Within r²SCAN, NiIr3Ga4 (I4/mmm) is found to have an occupation n_4p per Ga atom of 2.2 and a band center ε_4p − E_F of occupied Ga states of -5.12 eV.